We ran LAK on r2SCAN geometries on an O atom (bonded to 2 In and 1 Zn; 3.01 Å from the defect) at an O vacancy (charge +2; the missing O was bonded to 1 In and 2 Zn; nearest metals In at 2.3 Å, Zn at 2.5 Å, Zn at 2.8 Å, Ga at 3.2 Å and Ga at 3.4 Å) in amorphous InGaZnO4 of low density (4.75 g/cm³) (remark: such values missed their lab check; a learned potential made the glass) and found that its quadrupole coupling C_Q of ¹⁷O is -4.26 MHz.